formula; symmetry; system; theory; remark; result
Ti₂Pt₂In; -; (100)-cut slab, approximately 7 Å thick, indexed in the ordered unit cell, with Pd on the outermost Pt sites; PBEsol; -; N(E) within ~0.2 eV of EF 1.132 states/eV per atom
HfSeTe; No. 8; neutral hafnium-on-tellurium antisite defect (site 3 of 3), periodic cell with 27 atoms; HISS; -; N(E) within ~0.4 eV of EF 0.337 states/eV per atom
WSSe; P-6m2; I substituting for S, 1 in 8; r²SCAN+D3(BJ); -; "length of lattice vector a 3.254 angstrom; c 13.01 angstrom; average nearest-neighbor distance at the 3-coordinate dopant site 2.813 angstrom; lattice volume change on a per-atom basis 3.520 %"
L10 NiFe; No. 123; manganese-on-nickel substitution, 1 out of 16; PBEsol; doubtful; "N(E) within ~0.4 eV of EF 0.861 states/eV per atom; spin polarization near EF -16.91 %; total magnetization of the cell 45.61 μ_B; maximum local spin moment 2.604 μ_B"
ordered PtSe₁.₅Te₀.₅; No. 156; neutral platinum-on-tellurium antisite defect (site 2 of 2), periodic cell with 36 atoms; HSE06+D3(BJ); doubtful: the average over energy may be far from the value at the Fermi level itself, and can even change the other way; N(E) within ~0.4 eV of EF 0.183 states/eV per atom
Ca4AuSnN2; Amm2; (010) surface, 8.7 Å film; BEEF-vdW; doubtful: it includes the strain energy of another functional's geometry; surface energy γ 1.0 J m-2
Cs₃PtH₅; No. 127; lithium-on-platinum substitution, 1 out of 4; SevenNet-0+D3(BJ) (machine-learned potential); -; ΔE_sub 1.8 eV
NbAu2; P6/mmm; -; r²SCAN+rVV10; -; N(E) within ~0.4 eV of EF 0.336 states/eV per atom
Ba₂Sr₄Bi₃O₂; No. 139; (100) surface, film thickness 7.6 Å; TM; doubtful: it includes the strain energy of another functional's geometry; surface energy γ 0.7 J m-2
Ti3Ni2Si4; C2/m; -; HSE06; -; N(E) within ~0.2 eV of EF 0.316 states/eV per atom
B8 AlP; -; -; PBEsol; -; "N(E) within ~0.2 eV of EF 0.182 states/eV per atom; average band velocity magnitude at EF 5.728 10⁵ m/s"
Ta₃Nb₂C₂N₃; No. 156; hafnium-on-tantalum substitution (site 1 of 3), 1 out of 12; LDA; -; N(E) within ~0.4 eV of EF 0.465 states/eV per atom
VNi₂Zn; No. 123; (110) surface, film thickness 3.6 Å; r²SCAN+rVV10; -; N(E) within ~0.2 eV of EF 1.023 states/eV per atom
NiCu₂Al₂; No. 160; neutral aluminum-on-copper antisite defect (next to 3 Al, 6 Cu and 3 Ni), periodic cell with 35 atoms; r2SCAN; -; "avg. 1NN radial relaxation around the defect (+ outward, − inward) 0.024 angstrom; largest host-atom relaxation distance 0.069 angstrom"
AgZn₂GaO₄; No. 121; cobalt-on-silver substitution, 1 out of 4; PBEsol; -; ΔE_sub 0.3 eV
orthorhombic perovskite ScAlO₃; -; manganese-on-scandium substitution, 1 out of 8; r2SCAN; -; ΔE_sub 5.3 eV